Computed values

cubic Cu₆TaNbTe₈ (copper tantalum niobium telluride) (space group F4̄3m), (310) facet; DFT-r2SCAN; γ_surf: 0.53 J m⁻²
rhombohedral BaPbLuTaO₆ (space group R3), (112̄3) facet; DFT-r2SCAN; γ_surf: 1.26 J m⁻²